We ran DD-RSH-CAM on P at the N position (P_N) in h-boron nitride in P63/mmc, #194 and found that its distance from the P atom to its nearest neighbour, B (charge +1) is 1.81 Å, its displacement of the P atom from the lattice site (charge +1) is 0.91 Å, its distance from the P atom to its nearest neighbour, B (charge 0) is 1.81 Å, its displacement of the P atom from the lattice site (charge 0) is 0.88 Å, its distance from the P atom to its nearest neighbour, B (charge -1) is 1.84 Å and its displacement of the P atom from the lattice site (charge -1) is 1.11 Å.
We ran DD-RSH-CAM on P at an interstitial site (P_i) in cubic boron arsenide in F-43m, #216 and found that its distance from the P atom to its nearest neighbour, B (charge +1) is 1.77 Å, its distance from the P atom to its nearest neighbour, B (charge 0) is 1.79 Å and its distance from the P atom to its nearest neighbour, B (charge -1) is 1.85 Å.